DFT results

stannite-type Cu2HgSnS4 by LDA => average volume per atom 20 Å³/atom
Ta4GaSi (space group No. 97) by r²SCAN => ρλ figure of merit for c-axis transport 8.588 10⁻¹⁶ Ω m²